Crystal & Symmetry & System & Theory & Remark & Result \\
\hline
IrRhZnSn & F-43m & (110) surface, 6.6 Å film & TM & doubtful: it includes the strain energy of another functional's geometry & surface energy γ 1.7 J/m² \\
InAl5As6 & C2, No. 5 & gallium replacing indium, 1 out of 4 & DFT (r2SCAN) & - & energy of substitution -0.1 eV \\